Computed values

Th$_2$Se$_5$ [Pbcn] was studied in r2SCANh, where its computed smallest direct band-gap energy E$_g$,dir equals 1.61 eV, its crystallographic density D$_x$ equals 8.27 g/cm3 and its ΔE vs. competing phases equals 6 meV atom⁻¹. Experiment gives ThSe2.5 (alloy, tetragonal) a density of 8.21 g/cm³ (pycnometric). CuFe2V3O12 [P-1] was studied in r2SCAN+U, where its computed smallest direct band-gap energy E$_g$,dir equals 0.85 eV. NaAl$_6$Sb$_7$Te$_8$Cl$_{24}$ [P1] was studied in HSE06 hybrid DFT, where its computed smallest direct band-gap energy E$_g$,dir equals 2.00 eV and its computed SOC-corrected band gap equals 1.64 eV. ScSbTe$_3$ [R3m] was studied in HSE06 hybrid DFT, where its computed smallest direct band-gap energy E$_g$,dir equals 1.03 eV.